Simulation summary

- Sr3CuAg2As3 (space group R32), -3% biaxial strain in the (10-10) plane: hybrid DFT (HSE06) electronic density of states near the Fermi level (within about 0.2 eV) 0.051 states/eV per atom, energy relative to the unstrained structure 16.54 meV/atom, mean in-plane stress (negative in compression) -3.816 GPa
- hexagonal NbSi2C3 (space group P6_3mc): DFT (PBEsol) lowest optical phonon frequency at Γ (imaginary shown as negative) 43.80 1/cm
- trigonal HgP2 (space group P-3m1): rVV10 mean atomic volume 24.2 A^3/atom
- monoclinic CdSn2Pb3Te6 (space group C2/m): DFT (r2SCAN) mean atomic volume 32.9 A^3/atom
- GeSi2 (space group P-3m1), at 1 GPa: hybrid DFT (HSE06) computed smallest direct gap 1.981 eV
- orthorhombic Zn2MgS2Te (space group Imm2): BEEF-vdW E_f -0.86 eV/atom
- monoclinic Ga4La4O4Se3S5 (space group Pm): DFT (PBEsol) aggregate shear-wave velocity VS 2.571 km s⁻¹, Debye characteristic temperature from elastic data 322.3 K
- chalcopyrite AlCuSe2, +2.25% uniaxial strain parallel to [110]: LC-ωPBE computed Eg 7.12 eV [experiment: unstrained AlCuSe2 (chalcopyrite, I-42d): band gap = 2.7 eV (direct)]